First-principles data

## ordered Ga$_{0.4}$Al$_{0.6}$Sb in Imm2, -1.5% biaxial strain in the (100) plane
GGA-PBEsol results
effective mass of electrons: 0.15 m₀

## InGa3N4 in Amm2, -1% biaxial strain in the (010) plane
GGA-PBE results
effective mass of electrons: 0.09 m₀

## SiZrO$_4$ in R-3m
GGA-PBEsol results
remark: doubtful
effective mass of electrons: 1.07 m₀

## Ba3Y2O5F2 in I4/mmm
GGA-PBEsol results
effective mass of electrons: 0.44 m₀

## ScInO$_3$ in R-3c
GGA-PBE results
effective mass of electrons: 0.35 m₀

## BaSrHfSnO6 in P42/m
GGA-PBE results
effective mass of electrons: 0.37 m₀

## anatase-type SnO$_2$, +2.4% biaxial strain in the (001) plane
GGA-PBEsol results
effective mass of electrons: 0.23 m₀
experiment: unstrained SnO2 (P42/mnm): electron mass = 0.3 m_e (density-of-states)

## Janus SnSSe in P3m1
optB88-vdW results
effective mass of electrons: 0.33 m₀